First-principles data

1. gaseous NbMe4, name: tetramethylniobium: ωB97M-V//ωB97X-D3(BJ) ΔE_relax (cation, neutral geometry → cation geometry) -0.34 eV, energy of the optimised anion relative to the vertically formed anion -0.33 eV
2. bare (100) face of TiN, surface Ti atom (bonded to 5 N, and to N of the adsorbate; 0.1 Å below the adsorbate-free surface's top heavy atom) beside intact adsorbed trisilylamine, at a coverage of 0.86/nm²: PBEsol ΔSCF on r²SCAN+rVV10 geometries (remark: its lab check passed, but had no case like this; at best metastable, as a reacted form is lower) Ti 2p3/2 chemical shift referenced to the substrate's own Ti 2p3/2 line -0.09 eV